{"formula": "gaseous RuO3⁻", "case": "doublet, anion of: ruthenium trioxide", "xc": "ωB97X-D3(BJ)", "harmonic vibrational wavenumber (mode 1 of 6, in increasing order) [1/cm]": 99, "harmonic vibrational wavenumber (mode 2 of 6, in increasing order) [1/cm]": 190, "harmonic vibrational wavenumber (mode 3 of 6, in increasing order) [1/cm]": 317, "harmonic vibrational wavenumber (mode 4 of 6, in increasing order) [1/cm]": 746, "harmonic vibrational wavenumber (mode 5 of 6, in increasing order) [1/cm]": 937, "harmonic vibrational wavenumber (mode 6 of 6, in increasing order) [1/cm]": 973}
{"formula": "dissociation of adsorbed Al(CH3CH(CH2)CH3)F into adsorbed AlF and CH3CH(CH2)CH3 on Al-terminated Al3Ta(110)", "xc": "RPBE//rev-vdW-DF2", "remark": "the saddle has no imaginary mode on a rigid slab", "E_a from the adsorbed reactant [eV]": 0.75}
{"formula": "gaseous 2-C4F6", "case": "name: hexafluoro-2-butyne", "xc": "binary-encounter-Bethe (BEB) theory on Hartree-Fock orbitals with an ωB97M-V threshold", "remark": "not checked against measurements", "ionization rate constant K_iz for Maxwellian electrons at T_e = 2 eV [m³/s]": 4.7e-17, "ionization rate constant K_iz for Maxwellian electrons at T_e = 3 eV [m³/s]": 5.7e-16, "ionization rate constant K_iz for Maxwellian electrons at T_e = 5 eV [m³/s]": 5.4e-15, "ionization rate constant K_iz for Maxwellian electrons at T_e = 10 eV [m³/s]": 4.2e-14}
{"formula": "baddeleyite-type hafnium(IV) oxide", "case": "complex of C on the O site and F on the O site (C(O)–F(O)), charge 0, spin 1/2, on the O site with 4 Hf at a mean 2.20 Å and the O site with 3 Hf at a mean 2.08 Å, about C1 symmetry, nucleus: F with 3 Hf at 2.10 to 2.34 Å, part of the defect, 2.63 Å from the atom with the most spin", "xc": "r2SCAN on HSE06 geometries", "remark": "this charge is never the stable one", "integrated spin magnetization in the atom's Voronoi volume [electrons]": 0.001}
{"formula": "an adlayer of OH on Si-terminated hexagonal MoSi2(10-11)", "case": "1.07 nm² cell", "xc": "rev-vdW-DF2", "remark": "not checked against measurements; the surface itself rearranges; a forced packing, past saturation", "adlayer formation energy per adsorbate at 17.8/nm², with gaseous H2O and H2 as reference states [eV]": -0.72}
{"formula": "gas-phase ion-pair formation e⁻ + W(CO)5(CNMe) → W(CO)4(CNMe)⁻ + CO⁺ + e⁻", "case": "CNMe: methyl isocyanide", "xc": "ωB97M-V//ωB97X-D3(BJ)", "remark": "not checked against measurements", "thermochemical threshold at 0 K [eV]": 14.51}
{"formula": "gas-phase reaction FeCp2 → FeCp + Cp", "xc": "CCSD(T)//PBE0-D3(BJ)", "remark": "not checked against measurements; a ground state's spin is unsure; a large T1 diagnostic", "bond dissociation enthalpy at 298 K [kJ/mol]": 484.0}
{"formula": "substrate-free ZrO2 film with a thickness of 8 cation layers, cut parallel to the (011) plane of the polar Pca21 crystal", "case": "polar along c, each face carrying 4 H2O per 38 Å² surface cell", "xc": "r2SCAN on r2SCAN+rVV10 geometries", "remark": "the same calculation in r2SCAN+rVV10 missed its lab check; includes the effect of the field from its faces' net charge; rough, as the bare film leaves this phase", "energy of adsorption on the initially bare film, per H2O (negative when energetically favoured) [eV]": -0.967}
{"formula": "fragmentation of adsorbed SiFN(CH3)2 into N(CH3)2 and SiF adspecies on Si-terminated t-WSi2(112)", "xc": "rev-vdW-DF2", "remark": "the surface itself rearranges", "nitrogen-silicon distance in the activated complex (bond being broken) [angstrom]": 2.49, "TS imaginary mode frequency with a frozen slab (absolute value) [1/cm]": 63, "net Bader charge of the adsorbate at the transition state [e]": -0.71, "ZPE correction to the forward barrier [eV]": -0.05}
{"formula": "gaseous Sn(GeH3)Cl3", "case": "name: trichloro(germyl)tin", "xc": "ωB97M-V without VV10//ωB97X-D3(BJ)", "remark": "not checked against measurements", "isotropic static electronic polarizability [Å³]": 17.3}
{"formula": "gas-phase dissociative electron attachment e⁻ + GaMe2(OPh) → GaMe2⁻ + OPh", "xc": "B2GP-PLYP-D3(BJ)//ωB97X-D3(BJ)", "remark": "not checked against measurements; spin-contaminated", "thermochemical threshold at 0 K [eV]": 2.80}
{"formula": "gas-phase negative ion formation via e⁻ + SiOCl2 → SiOCl + Cl⁻", "xc": "PBE0-D3(BJ)//ωB97X-D3(BJ)", "remark": "not checked against measurements", "thermochemical threshold at 0 K [eV]": 0.73}
{"formula": "F-43m GaAs with [Si_Ga] = 1.4×10²¹ cm⁻³ (6.25% of Ga sites)", "case": "periodic charge-neutral doping, pristine r2SCAN lattice constants, SOC not included", "xc": "TASK on r2SCAN geometries", "remark": "not checked against measurements", "L-valley offset from the conduction band edge in the undoped material [eV]": 0.340, "dopant-induced change in the L-valley offset from the conduction band edge [eV]": -0.015}
{"formula": "Si(001)-(2×1):Cl surface, apart from the reacting sites", "case": "reaction H* + H* → H2(g) (recombinative desorption) at the two atoms of one dimer (Si-H and Si-H), 2.36 nm² slab cell", "xc": "HSE06-D3(BJ)//r2SCAN+rVV10 with a ωB97M-V cluster correction", "remark": "r2SCAN+rVV10 missed its lab check on barriers", "E_act [eV]": 2.85, "activation energy of the reverse reaction starting from the adsorbed products [eV]": 0.63}
{"formula": "oxygen vacancy (V_O) in amorphous indium gallium zinc oxide with In:Ga:Zn = 4:2:3", "xc": "HSE06", "remark": "a learned potential made the glass; not checked against measurements", "std. dev. over sites of the lowest single-hop barrier for the vacancy to move, charge +2 [eV]": 0.32}
{"formula": "one Bi atom on free-standing monolayer 1T-HfSe2 with two Se vacancies, one in each face and as close as they can be", "xc": "r2SCAN+rVV10", "remark": "this method missed its lab check; may not be converged; the empty opening is metastable", "binding strength at the deepest site, measured from the isolated atom (positive if bound) [eV]": 3.88, "energy at the top of the pass-through barrier, relative to the atom far from the sheet [eV]": -2.09, "energy at the most stable site relative to bulk Bi [eV]": -1.34, "relative energy of the pass-through transition state (zero: Bi atom in its bulk) [eV]": 0.45, "relative energy of the deepest site (zero: adatom on pristine sheet) [eV]": -3.62, "ΔE_TS for passing through the sheet (ref. adatom on pristine sheet) [eV]": -1.83}
{"formula": "gaseous RuMeF2⁺", "case": "quintet, cation of: difluoro(methyl)ruthenium", "xc": "r2SCAN-D4//ωB97X-D3(BJ)", "remark": "a ground state's spin is unsure", "electronic energy difference (triplet minus quintet) [eV]": 0.28}
{"formula": "gaseous MoOCl2", "xc": "PBE0-D3(BJ)//ωB97X-D3(BJ)", "remark": "the singlet is spin-contaminated, so the true gap may be twice this", "singlet–triplet splitting E(S) − E(T) [kJ/mol]": 28.3}
{"formula": "gas-phase ion-pair formation e⁻ + InMeI → InMe⁺ + I⁻ + e⁻", "xc": "r2SCAN-D4//ωB97X-D3(BJ)", "remark": "not checked against measurements", "thermochemical threshold at 0 K [eV]": 6.14}
{"formula": "Al–Mo pair (neutral atoms, isolated)", "case": "lowest electronic state found, relative to the separated-atom limit", "xc": "scalar-relativistic CCSD(T)", "remark": "not checked against measurements", "interaction energy ΔE_int at 2.2 Å [eV]": -0.472, "interaction energy ΔE_int at 2.4 Å [eV]": -1.044}
{"formula": "delta-Pd2Al3", "case": "at the r2SCAN equilibrium geometry", "xc": "r2SCAN + spin-orbit coupling", "ballistic-limit conductance per cross-sectional area, current crossing the (0001) plane [×10¹⁵ S/m²]": 0.423, "ballistic-limit conductance per cross-sectional area, current crossing the (10-10) plane [×10¹⁵ S/m²]": 0.547, "ballistic-limit conductance per cross-sectional area, current crossing the (11-20) plane [×10¹⁵ S/m²]": 0.540, "ballistic-limit conductance per cross-sectional area, current crossing the (10-11) plane [×10¹⁵ S/m²]": 0.517}
{"formula": "gas-phase reaction Al(hfac)(CH3)2 → Al(hfac)(CH3) + CH3", "case": "hfac: hexafluoroacetylacetonate", "xc": "ωB97M(2)//PBE0-D3(BJ)", "remark": "not checked against measurements", "enthalpy of reaction at 298 K [kJ/mol]": 263.1}
{"formula": "wurtzite aluminium nitride", "sg": "P63mc", "case": "W on the Al site (W(Al)), N_defect = 1e20 cm^-3, charge state +3, free-carrier scattering omitted", "xc": "PBEsol (partly with r2SCAN force constants) + T-matrix and Boltzmann transport", "remark": "the same calculation in r2SCAN missed its lab check on dopants that give free carriers; the defect's scattering is probably a little low", "avg. phonon-defect relaxation rate 1/τ_def (f = 2 THz) [ns⁻¹]": 10, "avg. phonon-defect relaxation rate 1/τ_def (f = 3 THz) [ns⁻¹]": 240, "avg. phonon-defect relaxation rate 1/τ_def (f = 4 THz) [ns⁻¹]": 400, "avg. phonon-defect relaxation rate 1/τ_def (f = 6 THz) [ns⁻¹]": 120, "avg. phonon-defect relaxation rate 1/τ_def (f = 8 THz) [ns⁻¹]": 150, "avg. phonon-defect relaxation rate 1/τ_def (f = 12 THz) [ns⁻¹]": 200}
{"formula": "the aqueous cleavage of the Ge-H bond of GeH2(SiH3)-H (a cluster model of SiGe) by water", "case": "3 further explicit waters, in pure water, direct path with no adduct", "xc": "LC-ωPBE-D3(BJ)/SMD//B3LYP-D4", "remark": "this method missed its lab check; ωB97M-V's barriers for Ge and SiGe are far above those from measured etch rates", "Gibbs free energy of activation ΔG‡ at 25 °C for the greatest climb from the reactants or any previously reached minimum [kJ/mol]": 189.5, "log10 of the Eyring rate constant per bond (s⁻¹) in pure water at 25 °C": -20.4}